Computed values

According to r2SCAN+D3(BJ), PdAgBr6 (#12) has an E_f of -0.46 eV/atom.
According to PET-OMAD-S (machine-learned potential), Ga2Al2BAs5 (#160) has an average volume per atom of 21.0 Å³ per atom.
At the LDA level, FeAg2Al3Ga3 (#189) (fixed FeZn2Al3Ga3 cell) shows a D(E) averaged from about 0.2 eV below to about 0.2 eV above E_F of 0.624 states/eV per atom.
According to LDA, A15 Ti3Sb has a theoretical energy band gap of 0.00 eV. Experimentally, it has a band gap of 0 eV (A15, a metal, no gap).
At the HSEsol level, ZrTiN2 (#5) (-3% (010) biaxial strain) shows a theoretical energy band gap of 0.00 eV.
According to PET-OMat-S (machine-learned potential), Ti2Mn2Ir2AlGe (#115) has a bulk modulus B of 211 GPa.
According to vdW-DF-C09, Pb3SiSe (#74) has an average volume per atom of 30.4 Å³ per atom.
According to GAM, Ti3MoRu2 (#123) has a D(E) averaged from about 0.2 eV below to about 0.2 eV above E_F of 0.681 states/eV per atom, a VRH shear modulus G of 104.2 GPa, a modulus of elasticity (Hill average) of 263.9 GPa, a single-crystal elastic constant C11 of 331.5 GPa, a single-crystal elastic constant C12 of 124.4 GPa and a single-crystal elastic constant C13 of 111.5 GPa.
According to r2SCAN-L, BaCaSnBiO6 (#216) (fixed BaSrSnBiO6 cell) has a D(E) averaged from about 0.2 eV below to about 0.2 eV above E_F of 0.115 states/eV per atom.
According to SevenNet-l3i5 (machine-learned potential), Yb2NiPdSb2 (#115) has a VRH shear modulus G of 21.28 GPa, a modulus of elasticity (Hill average) of 57.83 GPa, a single-crystal elastic constant C11 of 99.96 GPa, a single-crystal elastic constant C12 of 58.63 GPa, a single-crystal elastic constant C13 of 48.31 GPa and a single-crystal elastic constant C33 of 105.8 GPa.
According to r2SCAN+rVV10, Si4H8N2S2 (#15) has a density of 1.601 g/cm3, an average nearest-neighbor distance ⟨d_NN⟩ of 1.563 Å, a unit cell dimension a of 14.87 Å, a lattice constant b of 4.765 Å, a lattice parameter c of 12.72 Å and a conventional unit cell angle β of 102.0 deg.
According to B3LYP, Ga2TaNbO8 (#65) (under 6 GPa pressure) has a theoretical E_g^dir of 3.607 eV.
At the GGA-PBEsol level, CrCoPd6 (#123) (remark: not the ground state) shows an average volume per atom of 14.0 Å³ per atom.
At the mTASK level, InO (#92) shows a strong-absorption onset (α = 10 μm⁻¹) of 4.029 eV, a 589 nm reflectivity of 9.609 %, a 589 nm refractive index of 1.899, an extinction coefficient k at 589 nm of 0.000, a 193 nm refractive index of 1.480 and an extinction coefficient k at 193 nm of 0.871.
According to SG4, Mo2C (#140) has an average volume per atom of 11.5 Å³ per atom.
According to BEEF-vdW, Mo2FeTe4 (#2) (fixed Mo2RuTe4 cell) has a theoretical energy band gap of 0.00 eV.